First-principles data

HSE06 ΔSCF on r2SCAN+rVV10 geometries gives a surface Mg atom (bonded to 5 O, and to F of the adsorbate; 0.2 Å above the adsorbate-free surface's top heavy atom) beside reacted HF (split into F (on Mg) and H (on O)) on clean MgO(100) slab (adsorbed at a surface density of 0.71 × 10¹⁴ per cm²) (remark: its lab check passed, but had no case like this; its calibration, in a metal, may not carry over; other products may be lower) a Mg 2p3/2 core ionization energy (relative to the vacuum level of the surface with no adsorbate, calibrated using one experimental peak) of 53.81 eV.

HSE06 ΔSCF on r2SCAN+rVV10 geometries gives a Mg atom (bonded to 4 C, and to 2 Si of the surface) of intact adsorbed MgCp2 on Si(100)-p(2×2) (clean, buckled dimers) (adsorbed at a surface density of 0.85 × 10¹⁴ per cm²) (remark: its lab check passed, but had no case like this; partly dissociated, with a bond stretched by over 18%; its calibration, in a metal, may not carry over) a Mg 2p3/2 core ionization energy (relative to the vacuum level of the surface with no adsorbate, calibrated using one experimental peak) of 56.19 eV.